When an O atom (bonded to 4 In; 2.68 Å from the defect) at an O vacancy with one H 2.8 Å away (charge -1; as H on metal; the missing O was bonded to 4 In; the metals nearest to the vacant site are In at 1.7 Å, In at 2.0 Å, In at 2.2 Å, In at 2.4 Å and Ga at 3.4 Å) in amorphous In-Ga-Zn-O (In:Ga:Zn = 3:2:1) is calculated with r²SCAN (remark: not checked against measurements; a learned potential made the glass; it may ionize in a larger cell; metals trap two of the electrons, and in HSE06 such forms are almost never as stable as charge +1; without the cell's charged background, about 0.2 eV higher per unit of positive charge; with the core hole its sign may differ), the initial-state O 1s binding-energy shift (relative to its element's mean in the defect-free film) is -0.23 eV and the initial-state O 1s binding-energy shift (relative to the same atom without the defect) is 0.20 eV.